Simulation summary

* tetragonal tungsten trioxide (P4/ncc), Au_W, 1/8 substitution: HLE16 (remark: doubtful: the moment doesn't fit the electron count, so bands are partly filled on this k-mesh) net spin moment of the cell 1.116 μB, largest spin moment on one atom 0.829 μB
* Au2RhY (P4/mmm), B_i⁰, 32-atom supercell: HISS (remark: doubtful) density of states within about 0.4 eV of the Fermi level 0.248 states/eV per atom
* Al3Cu2 (P-3m1), Zr_Al (6-fold site), 1/27 substitution: HSE06 (remark: doubtful: it includes the strain energy of another functional's geometry) substitution energy 1.1 eV
* Sc2Co3Pt (R-3m), Zn substituting for Co, 16.7% Zn: LDA density of states within about 0.4 eV of the Fermi level 1.059 states/eV per atom, spin polarisation near the Fermi level -25.26 %, net spin moment of the cell 2.861 μB, largest spin moment on one atom 0.752 μB